[DFT (PBEsol)] CaGa2 in I41/amd: density of states at the Fermi level = 0.515 states/eV per atom, total energy with respect to the R-3m structure = -145.0 meV per atom
[DFT (PBE)] Sr2ZrVO6 in P4/mmm: density of states at the Fermi level = 0.261 states/eV per atom, spin polarisation in the vicinity of the Fermi level = 99.99 %, largest atomic spin magnetic moment = 0.749 Bohr magnetons
[DFT (PBE)] NbSnS2Se2 in P-6m2, at 6 GPa: density of states at the Fermi level = 0.425 states/eV per atom
[DFT (PBEsol)] CoPd3Si4 in Pm, -1.2% biaxial strain in the (001) plane: density of states at the Fermi level = 0.278 states/eV per atom, strain-induced change in total energy = 3.345 meV per atom, average in-plane stress (tensile positive) = -3.212 GPa
[DFT (PBE)] Pb2HfNbO6 in P4mm, pressure: 9 GPa: density of states at the Fermi level = 0.449 states/eV per atom, enthalpy difference with respect to the P4/mmm structure = 7.80 meV per atom
[optB88-vdW] PtSeTe in P3m1, pressure: 1 GPa: density of states at the Fermi level = 0.346 states/eV per atom
[DFT (PBEsol)] SrAg5 in P6/mmm: density of states at the Fermi level = 0.426 states/eV per atom
[DFT-LDA] beta-Ti: density of states at the Fermi level = 2.195 states/eV per atom, average vF = 3.003 10⁵ m/s
[DFT (PBEsol)] MgCoAu in Amm2: density of states at the Fermi level = 0.782 states/eV per atom, spin polarisation in the vicinity of the Fermi level = -55.54 %, largest atomic spin magnetic moment = 1.613 Bohr magnetons
[DFT (PBE)] Li2PdIn in F-43m, +1% [111] uniaxial strain: density of states at the Fermi level = 0.385 states/eV per atom, average vF = 8.670 10⁵ m/s, strain-induced change in total energy = 0.362 meV per atom, uniaxial stress (tension positive) = 0.881 GPa
[DFT (PBEsol)] ordered MnGa0.5Al0.5Ge in P4mm, -0.8% isotropic strain within the (110) plane: density of states at the Fermi level = 0.669 states/eV per atom, spin polarisation in the vicinity of the Fermi level = -71.20 %, largest atomic spin magnetic moment = 1.681 Bohr magnetons, strain-induced change in total energy = 1.923 meV per atom, average in-plane stress (tensile positive) = -2.364 GPa
[r2SCAN meta-GGA] YInN2 in P4/mmm, +2% isotropic strain within the (001) plane: density of states at the Fermi level = 0.009 states/eV per atom, strain-induced change in total energy = 9.939 meV per atom, average in-plane stress (tensile positive) = 5.757 GPa